r²SCAN predicts that Na (C2/m, monoclinic) has a calculated VBM–CBM gap of 0.00 eV. In the lab, Na (phase not stated) shows a band gap of 0 eV (a metal, no gap).